Simulation summary

compound, space group, theory, result
PuSe2, P4/nmm, DFT-r2SCAN, shortest Se–Se bond length 2.92 Å; minimum plutonium–selenium bond distance d_min 3.01 Å
MgMn2Br6, C2/m, r2SCAN + spin-orbit coupling, MAE per unit volume 0.051 MJ/m³; magnetocrystalline anisotropy energy 0.038 meV per magnetic atom
Mg2AgAu3, P4/mmm, DFT-r2SCAN, ⟨q_Bader⟩(Mg) 1.63 e; ⟨q_Bader⟩(Ag) 0.14 e; ⟨q_Bader⟩(Au) -1.13 e
Nb12Al3Sb, Pmmm, DFT-r2SCAN, imaginary part of the interband dielectric function at 0.5 eV 108; imaginary part of the interband dielectric function at 0.75 eV 64; imaginary part of the interband dielectric function at 1 eV 38; imaginary part of the interband dielectric function at 1.25 eV 38; imaginary part of the interband dielectric function at 1.5 eV 30; imaginary part of the interband dielectric function at 2 eV 27